Calculated properties

Crystal, Symmetry, System, Theory, Remark, Result
trigonal Ag2Al4CuIr, P3m1, +0.5% equibiaxial strain in (0001), PET-OMat-S (machine-learned potential), -, E_strain 0.567 meV/atom; ⟨σ_∥⟩ (tension positive) 1.123 GPa
orthorhombic CoNi, Pmma, pressure: 20 GPa, PBEsol+DMFT, -, long-time d-shell moment in the paramagnet (maximum over sites) 0.861 μ_B; max. d-shell μ_inst 1.607 μ_B; mass enhancement m*/m 2.161
Ca3Ag2Sn2As4, P-3m1, -0.5% biaxial strain in the (0001) plane, rev-vdW-DF2, -, density of states N(E) averaged over approximately E_F ± 0.4 eV 0.161 states/eV per atom; E_strain 0.643 meV/atom; ⟨σ_∥⟩ (tension positive) -0.706 GPa
monoclinic InPd8Sn2, C2/m, -, DFT (r2SCAN), -, computed band gap 0.0 eV
TeAsCl, P3m1, -, PBEsol+D3(BJ), -, G_Hill 25.13 GPa; VRH Young's modulus 62.90 GPa; C11 92.98 GPa; C12 22.76 GPa; C13 25.81 GPa
tetragonal Ca2GeHfO6, I4/m, -, DFT (r2SCAN), doubtful, hole effective mass m_h* harmonically averaged over directions 1.892 m₀
tetragonal CoNi5Ti, I4mm, -, DFT (r2SCAN), -, magnetic moment 0.8 Bohr magnetons per atom
trigonal Al2InN4Y, P3m1, -, hybrid DFT (HSE06), -, computed band gap 2.4 eV
MnNiZn6, I4/mmm, at 12 GPa, DFT (r2SCAN), -, dilatation ΔV/V -8.125 %
Pd2PtHg2O8, C2/m, -, hybrid DFT (HSE06), -, computed E_g (direct) 2.391 eV; 50th-percentile optical transition energy 5.219 eV
rhombohedral Cu2In2Mg3, R-3m, -, BEEF-vdW, -, atomic volume 20 Å^3/atom
tetragonal Mo3Pd2, I4/mmm, -, PET-OMAD-S (machine-learned potential), -, G_Hill 36.34 GPa; VRH Young's modulus 103.9 GPa; C11 443.7 GPa; C12 131.9 GPa; C13 177.3 GPa; C33 369.6 GPa
trigonal Nb2O9Pb3Ti, P-3m1, -, DFT (r2SCAN), -, atomic volume 13 Å^3/atom
half-Heusler PbPtZr, -, -, hybrid DFT (HSE06), doubtful: two programs disagree under PBEsol, computed E_g (direct) 2.077 eV
Cu2GaTiS4, I-4, on the lattice of Cu2GaAlS4, DFT (r2SCAN), -, density of states N(E) averaged over approximately E_F ± 0.2 eV 0.144 states/eV per atom; spin polarisation in the vicinity of the Fermi level 100 %; max. atomic spin moment m_s 0.833 μ_B
rhombohedral Na3SSe3V, R3m, -, MS2, doubtful: it includes the strain energy of another functional's geometry, heat of formation -1.0 eV atom⁻¹
orthorhombic BiCuTe3, Cmc2_1, -, hybrid DFT (HSE06), -, computed band gap 0.7 eV
trigonal In3Pd4SbSn2, P3m1, -, SevenNet-l3i5 (machine-learned potential), -, G_Hill 13.53 GPa; VRH Young's modulus 38.43 GPa; C11 91.96 GPa; C12 73.33 GPa; C13 71.75 GPa; C33 109.1 GPa
rhombohedral Au6In, R-3, -, WC, doubtful: it includes the strain energy of another functional's geometry, heat of formation 0.0 eV atom⁻¹
MgHg4SeTe4, R3m, -, DFT-PBEsol, -, atomic volume 33 Å^3/atom
hexagonal MnPPd, P-62m, uud spin arrangement, DFT-PBEsol, -, magnetic moment 0.3 Bohr magnetons per atom
tetragonal InLa2O2, I4/mmm, -, DFT (r2SCAN), "doubtful: the average over energy may be far from the value at the Fermi level itself, and can even change the other way", density of states N(E) averaged over approximately E_F ± 0.2 eV 0.884 states/eV per atom
Y12InSn3, P4/mmm, -, DFT (r2SCAN), -, heat of formation -0.4 eV atom⁻¹
triclinic C52H46O4, P-1, pressure: 4 GPa, rVV10, -, lowest zone-centre optic mode frequency (negative when imaginary) 49.25 cm-1